Computed values

amorphous oxide with a metal composition of In:Ga:Zn = 1:3:2, Zn atom (bonded to 4 O; 3.89 Å from the defect) at an O vacancy with one H 2.1 Å away (charge -1; as H on metal; the missing O was bonded to 1 In, 1 Ga and 1 Zn; the metals nearest to the vacant site are Zn at 1.5 Å, Ga at 1.6 Å, In at 2.4 Å, Ga at 3.1 Å and Zn at 3.3 Å) by HSE06 on r2SCAN geometries (remark: such values missed their lab check; a learned potential made the glass; the structure isn't a minimum in HSE06; metals trap two of the electrons, and in HSE06 such forms are almost never as stable as charge +1) → ⁶⁷Zn quadrupolar coupling constant C_Q 20.4 MHz
amorphous oxide with a metal composition of In:Ga:Zn = 5:1:6, Zn atom (bonded to 4 O; 3.77 Å from the defect) at an O vacancy (charge 0; the missing O was bonded to 2 In and 1 Ga; nearest metals In at 1.6 Å, Ga at 1.7 Å, In at 2.4 Å, Zn at 3.3 Å and In at 3.6 Å) by LAK on r2SCAN geometries (remark: such values missed their lab check; a learned potential made the glass; it may ionize in a larger cell) → ⁶⁷Zn quadrupolar coupling constant C_Q -22.6 MHz
a-GaZnO (Ga:Zn = 1:1), Zn atom (bonded to 4 O; 2.46 Å from the defect) at interstitial H (charge +1; as a hydroxyl; nearest metals Zn at 2.5 Å, Ga at 2.5 Å, Ga at 2.5 Å, Ga at 2.6 Å and Zn at 2.8 Å) by LAK on r2SCAN geometries (remark: such values missed their lab check; a learned potential made the glass; includes a lasting rearrangement of the glass) → ⁶⁷Zn quadrupolar coupling constant C_Q 20.3 MHz
amorphous Ga-Zn oxide (Ga:Zn = 2:1), Zn atom (bonded to 3 O; 3.86 Å from the defect) at interstitial H (charge -1; as a hydroxyl; nearest metals Ga at 2.5 Å, Ga at 2.7 Å, Ga at 3.1 Å, Ga at 3.3 Å and Ga at 3.3 Å) by r2SCAN (remark: such values missed their lab check; a learned potential made the glass; metals trap two of the electrons; includes a lasting rearrangement of the glass) → ⁶⁷Zn quadrupolar coupling constant C_Q 45.8 MHz, EFG asymmetry parameter η 0.81
a-InZnO (In:Zn = 1:5), Zn atom (bonded to 4 O; 2.05 Å from the defect) at an O vacancy (charge +2; the missing O was bonded to 4 Zn; nearest metals Zn at 2.0 Å, Zn at 2.1 Å, Zn at 2.3 Å, Zn at 2.5 Å and Zn at 3.3 Å) by r2SCAN (remark: such values missed their lab check; a learned potential made the glass; includes a lasting rearrangement of the glass) → ⁶⁷Zn quadrupolar coupling constant C_Q 18.0 MHz, EFG asymmetry parameter η 0.72
amorphous Ga-Zn oxide (Ga:Zn = 1:5), Zn atom (bonded to 4 O; 3.99 Å from the defect) at an O vacancy holding one H (charge -1; as H on metal; the missing O was bonded to 1 Ga and 3 Zn; nearest metals Zn at 1.6 Å, Zn at 2.2 Å, Zn at 2.2 Å, Ga at 2.3 Å and Zn at 3.3 Å) by HSE06 on r2SCAN geometries (remark: such values missed their lab check; a learned potential made the glass; it may ionize in a larger cell; metals trap two of the electrons, and in HSE06 such forms are almost never as stable as charge +1) → ⁶⁷Zn quadrupolar coupling constant C_Q -23.2 MHz
a-InZnO (In:Zn = 1:3), Zn atom (bonded to 4 O at 1.93 to 2.07 Å), pristine structure from quench run 5 by LAK on r2SCAN geometries (remark: such values missed their lab check; a learned potential made the glass) → ⁶⁷Zn quadrupolar coupling constant C_Q 21.4 MHz
a-GaZnO (Ga:Zn = 1:2), Zn atom (bonded to 4 O; 3.27 Å from the defect) at an O vacancy (charge +2; the missing O was bonded to 1 Ga and 2 Zn; nearest metals Zn at 2.1 Å, Zn at 2.1 Å, Ga at 2.5 Å, Zn at 2.9 Å and Zn at 3.3 Å) by r2SCAN (remark: such values missed their lab check; a learned potential made the glass; includes a lasting rearrangement of the glass) → ⁶⁷Zn quadrupolar coupling constant C_Q 15.0 MHz, EFG asymmetry parameter η 0.20